Calculated properties

* rhombohedral perovskite CsGeBr3: DFT (r2SCAN) density 4.03 g/cm³, energy above competing phases -30 meV/atom, cohesive energy 2.95 eV/atom
* monoclinic Ba(OH)2·H2O (Cm): r2SCAN+rVV10 density 3.80 g/cm³, energy above competing phases 32 meV/atom, cohesive energy 4.14 eV/atom [measured: Ba(OH)2(H2O) (phase not stated): density = 3.743 g/cm³ (298 K)]
* cubic V6RuOs (Pm-3): DFT (r2SCAN) density 9.25 g/cm³, energy above competing phases 29 meV/atom, cohesive energy 5.65 eV/atom, states at Fermi level 0.82 per eV per atom
* tetragonal LaRh2Zn2 (P4/nmm): DFT (r2SCAN) density 8.50 g/cm³, cohesive energy 4.13 eV/atom, states at Fermi level 0.31 per eV per atom
* monoclinic La2TiVO6 (C2/m): r2SCAN+U density 6.35 g/cm³, energy above competing phases 9 meV/atom
* Ca2Ru3CuGe4 (P-4m2): DFT (r2SCAN) density 6.85 g/cm³, energy above competing phases 40 meV/atom, cohesive energy 4.73 eV/atom, states at Fermi level 0.59 per eV per atom
* Mg6Ni8Zn8Ge7 (Fm-3m): DFT (r2SCAN) density 6.47 g/cm³, cohesive energy 3.14 eV/atom, states at Fermi level 0.291 per eV per atom
* cubic DyNbRh6 (Fm-3m): DFT (r2SCAN) density 11.94 g/cm³, states at Fermi level 0.595 per eV per atom
* Sc2ZrOs2Cd (P4/mmm): DFT (r2SCAN) density 10.00 g/cm³, cohesive energy 5.70 eV/atom, states at Fermi level 0.40 per eV per atom
* tetragonal Ba2FeSnO6 (I4mm): DFT (r2SCAN) density 6.77 g/cm³, cohesive energy 5.21 eV/atom
* orthorhombic CsZnAsO4 (Pna21): r2SCAN+rVV10 density 4.51 g/cm³, energy above competing phases 10 meV/atom, cohesive energy 4.19 eV/atom
* NaLaFeO4 (P4/nmm): r2SCAN+U density 5.19 g/cm³, energy above competing phases 87 meV/atom, states at Fermi level 0.25 per eV per atom
* monoclinic NaTi2VSe4 (C2/m): DFT (r2SCAN) density 5.14 g/cm³, energy above competing phases 58 meV/atom, cohesive energy 4.38 eV/atom, states at Fermi level 0.10 per eV per atom
* BiI3-type FeCl3: r2SCAN+rVV10 density 2.95 g/cm³, energy above competing phases -84 meV/atom, cohesive energy 3.37 eV/atom [measured: density = 2.9 g/cm³ (given as specific gravity), cohesive energy = 1180.8 kJ/mol (298 K)]
* VMnSi (Pnma): DFT (r2SCAN) density 5.83 g/cm³, energy above competing phases 39 meV/atom, cohesive energy 4.63 eV/atom, states at Fermi level 0.33 per eV per atom
* monoclinic Na3Ge2Br7 (C2/m): r2SCAN+rVV10 density 3.76 g/cm³, cohesive energy 2.96 eV/atom
* rhombohedral BiCu3S3 (R3c): DFT (r2SCAN) density 6.13 g/cm³, energy above competing phases 20 meV/atom, cohesive energy 3.54 eV/atom [measured: BiCu3S3 (phase not stated): density = 5.9 g/cm³ (synthetic, fused; specific gravity)]
* Gd3(BO3)S3 (P-1): DFT (PBE) density 6.07 g/cm³, energy above competing phases 8 meV/atom, cohesive energy 6.16 eV/atom
* Hf2Ni3Si (P63/mmc): DFT (r2SCAN) density 11.36 g/cm³, energy above competing phases 50 meV/atom, cohesive energy 5.88 eV/atom, states at Fermi level 0.72 per eV per atom
* monoclinic Rb2KYF6 (P21/c): DFT (r2SCAN) density 3.47 g/cm³, energy above competing phases -2 meV/atom, cohesive energy 4.75 eV/atom
* U3As2N2 (R-3m): DFT (r2SCAN) density 10.78 g/cm³, energy above competing phases 14 meV/atom, cohesive energy 5.98 eV/atom, states at Fermi level 0.39 per eV per atom
* hexagonal TiNiGe (P63mc): DFT (r2SCAN) density 7.01 g/cm³, energy above competing phases 354 meV/atom, cohesive energy 4.80 eV/atom, states at Fermi level 0.27 per eV per atom [measured: TiNiGe (NiTiSi type, Pnma): density = 7.11 g/cm³ (293 K, X-ray density, X-ray diffraction)]
* hexagonal LaHBr2 (P63/mmc): optB86b-vdW density 4.94 g/cm³, energy above competing phases -43 meV/atom
* rhombohedral Co2NiCu2 (R-3m): DFT (r2SCAN) density 9.16 g/cm³, energy above competing phases 77 meV/atom, cohesive energy 4.31 eV/atom, states at Fermi level 0.63 per eV per atom
* triclinic Fe2VS4 (P-1): DFT (r2SCAN) density 4.16 g/cm³, energy above competing phases 63 meV/atom, cohesive energy 4.42 eV/atom, states at Fermi level 0.44 per eV per atom
* tetragonal Ta4Re5 (I4/mmm): DFT (PBE) density 18.75 g/cm³, energy above competing phases 73 meV/atom, cohesive energy 8.27 eV/atom, states at Fermi level 0.53 per eV per atom
* Rb2Sc2SnSe5 (P21/m): r2SCAN+rVV10 density 4.26 g/cm³, energy above competing phases 38 meV/atom, cohesive energy 4.26 eV/atom
* tetragonal LiCoCrF6 (P42nm): r2SCAN+U density 3.93 g/cm³, energy above competing phases -15 meV/atom
* orthorhombic FrCuF3 (C2221): DFT (r2SCAN) density 6.36 g/cm³, energy above competing phases -1 meV/atom
* orthorhombic ordered Sn0.5Ge0.5S (Pmc21): r2SCAN+rVV10 density 4.68 g/cm³, energy above competing phases 20 meV/atom, cohesive energy 3.81 eV/atom
* GaCrO3 (R3c): r2SCAN+U density 5.79 g/cm³, energy above competing phases 17 meV/atom
* monoclinic Zr2CoS (P21/m), no spin: DFT (r2SCAN) density 7.00 g/cm³, cohesive energy 5.72 eV/atom, states at Fermi level 0.495 per eV per atom